According to r²SCAN+rVV10, Sn–Zn–Al–O glass (23.2 at.% Sn, 7.4 at.% Zn, 6.3 at.% Al and 63.2 at.% O) (remark: a learned potential made the glass; this method failed its lab check; its conductivities tend to be low) has an Allen-Feldman thermal conductivity at 100 K of 0.431 W m⁻¹ K⁻¹, an Allen-Feldman thermal conductivity at 150 K of 0.582 W m⁻¹ K⁻¹, an Allen-Feldman thermal conductivity at 200 K of 0.690 W m⁻¹ K⁻¹, an Allen-Feldman thermal conductivity at 250 K of 0.766 W m⁻¹ K⁻¹, an Allen-Feldman thermal conductivity at 400 K of 0.889 W m⁻¹ K⁻¹ and an Allen-Feldman thermal conductivity at 500 K of 0.927 W m⁻¹ K⁻¹.

At the r²SCAN+rVV10 level, In–Ga–Si–O glass (34.8 at.% In, 2.4 at.% Ga, 2.4 at.% Si and 60.5 at.% O) (remark: a learned potential made the glass; this method failed its lab check; its conductivities tend to be low) shows an Allen-Feldman thermal conductivity at 600 K of 0.853 W m⁻¹ K⁻¹.